Ba2 Bi2 Ni1 O12 Te2 (space group R-3, #148) was studied in N12-SX, where its maximum local spin moment equals 1.740 μ_B.
Within r²SCAN, a neutral La vacancy (next to 4 Ba and 8 La) in BaLa4 (space group I4/mmm) (25-atom cell) is found to have an average outward displacement of the defect's nearest neighbors of -0.017 angstrom and a maximum displacement of a host atom from its unrelaxed position of 0.071 angstrom.
Au4In3Sn3Sb2 (space group Cm) was studied in HSE, where its DOS near E_F (about ±0.4 eV) equals 0.341 states/eV per atom.
Within r²SCAN+SOC, ScNi2Ag intermetallic (space group P4/mmm, #123) is found to have a DOS near E_F (about ±0.4 eV) of 0.397 states/eV per atom.
Within r²SCAN+D3(BJ)-ATM, the (10-10) surface of Sc3Zn4Si2 (space group P-62m) (5.6 Å film) is found to have a surface energy per unit area of 1.86 J/m2.
Within HSEsol, a sheet of InSbSe3 (remark: doubtful) is found to have an E_vac − E_CBM of 4.42 eV.
Within GGA-PBEsol, C3 Ga1 N1 Si3 (space group Pm, #6) is found to have a computed energy gap of 2.52 eV.
An In-for-vanadium substitution in Br1 Cl5 Rb2 V1 (space group I4mm, #107) (1-in-4 replacement) was studied in r²SCAN, where its total spin magnetic moment of the cell equals 2 μ_B.
A neutral S vacancy (next to 2 Cd and 2 Mg) in MgCd5S2Te4 (space group Cm) (24-atom cell, from the pure elements) was studied in PET-OMat-S+D3(BJ) (machine-learned potential), where its E_f equals 3.25 eV.
Within GGA-PBEsol, Ag5Cu4 intermetallic (space group Fmm2, #42) is found to have a bulk modulus K of 134 GPa.
Within r²SCAN, Cu substituting for Pd (site 1 of 2) in PdF3 (space group P321) (1 in 9) is found to have an a-axis lattice constant of 5.214 angstrom, a unit cell dimension c of 7.157 angstrom, a doped-site bond distance d_avg, averaged over the 6 nearest neighbours of 1.977 angstrom and a change in average atomic volume of -8.362 %.
Within MS-PBEl, K3ReH6 (potassium rhenium hydride) (space group Fm-3m, #225) is found to have a computed energy gap between occupied and unoccupied states of 0.000 eV.